DFT results

Ta3MoS8 (space group Cm) by LDA (remark: doubtful: it includes the strain energy of another functional's geometry) → ΔHf -1.20 eV atom⁻¹
Al5InN6 (space group C2/m) by PET-OMat-S (machine-learned potential) → ΔHf -0.91 eV atom⁻¹
Sr2HgBi2 (space group Ibam) by revTPSS (remark: doubtful: it includes the strain energy of another functional's geometry) → ΔHf -0.70 eV atom⁻¹
Bi3SbTe6, two-dimensional structure by LDA → ΔHf -0.12 eV atom⁻¹
TiNbO4 (space group P-421m) by LDA → ΔHf -3.18 eV atom⁻¹
Zn2GeSiN4 (space group Pc) by PBEsol (remark: doubtful: it includes the strain energy of another functional's geometry) → ΔHf -0.58 eV atom⁻¹
CsK3I2Br2 (space group I4/mmm) by PET-OMat-S+D3(BJ) (machine-learned potential) → ΔHf -1.84 eV atom⁻¹
SnSSe (space group P1) by MACE-MPA-0 (machine-learned potential) → ΔHf -0.32 eV atom⁻¹
Hf6ZrTiC2N6 (space group Pm) by PBEsol (remark: doubtful: it includes the strain energy of another functional's geometry) → ΔHf -1.74 eV atom⁻¹
beta-CuGaO2 by BLYP (remark: doubtful: it includes the strain energy of another functional's geometry) → ΔHf -1.16 eV atom⁻¹
LiBiSeTe (space group Pmn2_1) by SCAN (remark: doubtful: it includes the strain energy of another functional's geometry) → ΔHf -0.56 eV atom⁻¹
NaLaZr2O6 (space group I-42m) by MACE-MPA-0+D3(BJ) (machine-learned potential) → ΔHf -3.34 eV atom⁻¹
Hf4AgCu (space group C2/m) by PET-MAD-S 1.6 (machine-learned potential) → ΔHf -0.11 eV atom⁻¹
In2CS (space group P3m1) by PBEsol → ΔHf 0.24 eV atom⁻¹
ordered Ta0.5Nb0.5P (space group Imm2) by r2SCAN → ΔHf -1.07 eV atom⁻¹
InAlGa2Sb4 (space group Pmm2) by r2SCAN → ΔHf -0.23 eV atom⁻¹
ordered Zr0.5Ti0.5Si (space group Pmn2_1) by WC (remark: doubtful: it includes the strain energy of another functional's geometry) → ΔHf -0.91 eV atom⁻¹
Co3Ag3Cu3In2Pd (space group P3m1) by PBE (remark: doubtful: it includes the strain energy of another functional's geometry) → ΔHf 0.19 eV atom⁻¹
CsO3Cl (space group Pmn21) by PW91 (remark: doubtful: it includes the strain energy of another functional's geometry) → ΔHf -0.74 eV atom⁻¹; vs measured: CsO3Cl (hexagonal, R3m): formation enthalpy -407 kJ/mol
GeSb2Se4 (space group R3m) by LDA (remark: doubtful: it includes the strain energy of another functional's geometry) → ΔHf -0.26 eV atom⁻¹
ZrV2CN2 (space group P3m1) by PW91 (remark: doubtful: it includes the strain energy of another functional's geometry) → ΔHf -1.13 eV atom⁻¹
La3Ac (space group Pm-3m) by r2SCAN → ΔHf 0.01 eV atom⁻¹
chalcopyrite CdGeAs2 (space group I-42d) by LDA → ΔHf -0.03 eV atom⁻¹; vs measured: formation enthalpy -64.8 kJ/mol, or -0.168 eV/atom
Hf4Sn2SiGeO16 (space group P-4m2) by PBE (remark: doubtful: it includes the strain energy of another functional's geometry) → ΔHf -2.55 eV atom⁻¹